Simulation summary

Task: estimate the r2SCAN+rVV10 result for the band of the C-H stretch of CH3 bonded to N (the highest in wavenumber of 4 such; one mode per cell) at the reacting site after the step N-H* + Hf(NEtMe)4 → N-Hf(NEtMe)3* + HNEtMe on β-phase Si3N4 (0001) surface with areal densities of 6.0 NH2/nm² and 6.0 NH/nm² (in-plane cell area of 1.5 nm²) (remark: such values missed their lab check in r2SCAN+rVV10; the product may have lower forms).
Answer: harmonic normal-mode frequency 3112 cm-1, anharmonic wavenumber ν̃_anh (Morse approximation) 2973 cm-1 and harmonic vibrational frequency upon H-to-D isotopic substitution 2299 cm-1

Q: What does HSE06 at r2SCAN's lattice give for O on a lattice site in diamond cubic Si (charge +1, C2v symmetry, local vibrational mode: the highest of 2, an asymmetric Si-O-Si stretch)?
A: The vibrational wavenumber in the harmonic approximation using a cell with 64 sites and a single k point is 781 cm-1.

Task: estimate the r2SCAN+rVV10 result for the band of the N-C stretch of CH3 bonded to N (mixed with the N-C stretch of CH2 bonded to C and N; skeletal bend at Hf bonded to three N and O; the 2nd highest in wavenumber of 3 such; one mode per cell) at the reacting site after the step O-H* + Hf(NEtMe)4 → O-Hf(NEtMe)3* + HNEtMe on amorphous SiO2 with 4.1 OH per nm² (1.5 nm² cell) (remark: such values missed their lab check in r2SCAN+rVV10; one small patch, and a learned potential made the glass; the product may have lower forms).
Answer: harmonic normal-mode frequency 1138 cm-1

Task: estimate the HSE06 hybrid DFT result for a pair made of S on a lattice site and N on a lattice site in diamond-cubic Ge in No. 227 (at the measured lattice, charge +1, C3v symmetry, local vibrational mode: the only one, 2-fold degenerate).
Answer: vibrational wavenumber in the harmonic approximation using a cell with 64 sites and a single k point 602 cm-1

Q: What does r2SCAN meta-GGA give for a N interstitial defect in β-Ga2O3 (charge -1, at a 3-fold site of O, Cs symmetry, local vibrational mode: the only one, mainly a stretch of O-N) (remark: its lab check passed, but had no case like this)?
A: The mode frequency (harmonic) is 1024 cm-1, the ν̃_harm (¹⁴N → ¹⁵N at the defect's N) is 1010 cm-1 and the ¹⁸O-labelled mode wavenumber in the harmonic approximation (label replacing one ¹⁶O at 1.43 Å from the N of the defect) is 993 cm-1.

Q: What does r2SCAN meta-GGA give for a pair made of Ta at the Mo position and O at the S position in molybdenite (MoS2) in No. 194 (2H polytype, at the measured lattice, charge -1, Cs symmetry, local vibrational mode: the 2nd highest of 3) (remark: may lie within the host's longitudinal optical band)?
A: The mode frequency (harmonic) is 495 cm-1.

Task: estimate the PBEsol at r2SCAN's lattice result for a pair made of N at the O position and N at the O position in monoclinic HfO2 in No. 14 (charge +3, at a 3-fold site of O, C1 symmetry, local vibrational mode: the only one, mainly a stretch of N-N) (remark: its lab check passed, but had no case like this).
Answer: mode frequency (harmonic) 1825 cm-1

Task: estimate the HSE06 at r2SCAN's lattice result for P at the O position in bixbyite In2O3 in No. 206 (charge +1, C1 symmetry, local vibrational mode: the only one, mainly a stretch of O-P) (remark: its lab check passed, but had no case like this).
Answer: mode frequency (harmonic) 782 cm-1

Task: estimate the r2SCAN meta-GGA result for a pair made of a H interstitial defect and Hf at the Zr position in monoclinic ZrO2 in No. 14 (charge +1, C1 symmetry, local vibrational mode: the highest of 2, mainly a stretch of O-H).
Answer: mode frequency (harmonic) 3511 cm-1, ω_harm (defect H → D) 2552 cm-1 and ¹⁸O-labelled mode wavenumber in the harmonic approximation (label replacing one ¹⁶O at 0.98 Å from the H of the defect) 3500 cm-1

Q: What does r2SCAN meta-GGA give for the N self-interstitial in wurtzite GaN (charge -1, Cs symmetry, local vibrational mode: the highest of 5, mainly a stretch of N-N)?
A: The mode frequency (harmonic) is 1062 cm-1, the ν̃_harm (¹⁴N → ¹⁵N at the defect's N) is 1046 cm-1 and the harmonic wavenumber ν̃ with one nitrogen-14 atom 1.45 Å from the defect's nitrogen replaced by nitrogen-15 is 1042 cm-1.

Task: estimate the GGA-PBEsol result for the band of the N-H stretch of NH bonded to C and two Cu (one mode per cell) at the reacting site after the step aniline → NHPh* + H* (aniline dissociates at a bond to H) on bare Cu(111) (0.9 nm² cell) (remark: such values missed their lab check in r2SCAN+rVV10; the product may have lower forms).
Answer: harmonic normal-mode frequency 3383 cm-1

Q: What does GGA-PBEsol give for the band of the bend of CH bonded to three Si (2 modes per cell) at the reacting site after the step SiH4(g) → SiH3* + H* (at an atom of a step's edge and the lower terrace's nearest (bare Si and bare C); with very narrow terraces) on otherwise H-covered 4H-SiC(000-1) with bilayer steps (in-plane cell area of 2.6 nm²) (remark: the product may have lower forms)?
A: The intensity-weighted average harmonic wavenumber is 920 cm-1.

Q: What does GGA-PBEsol give for the band of the Hf-Cl stretch of Cl bonded to Hf (one mode per cell) at the reacting site after the step HfCl4 → HfCl3* + Cl* on Mo(110) with no preadsorbed species (in-plane cell area of 1.1 nm²) (remark: such values missed their lab check in r2SCAN+rVV10; the product may have lower forms)?
A: The harmonic normal-mode frequency is 362 cm-1.

Task: estimate the rev-vdW-DF2 result for the band of the C-C stretch of CH bonded to two C (the higher in wavenumber of 2 such; one mode per cell) at the reacting site after the step O-H* + Hf(MeCp)2Me(OMe) → O-Hf(MeCp)2(OMe)* + CH4 on hydroxylated α-Al2O3(0001) surface with 15.3 bridging OH groups per nm² (in-plane cell area of 1.4 nm²) (remark: such values missed their lab check in r2SCAN+rVV10; the product may have lower forms).
Answer: harmonic normal-mode frequency 1510 cm-1